Calculated properties

At the r2SCAN level, CsCl-type LiAu (Pm-3m) shows a mean atomic volume of 14.8 Å3/atom. According to PBE, GeSiN2O (Cm) has a mean atomic volume of 13.1 Å3/atom. According to PBE, Na6GeS (P-6m2) (external pressure of 4 GPa) has a mean atomic volume of 22.3 Å3/atom. According to MACE-MPA-0 (machine-learned potential), ordered Zr0.25Hf0.75Si (Cmc2_1) (Cmc21 ordering, 50% unlike pairs) has a mean atomic volume of 17.2 Å3/atom.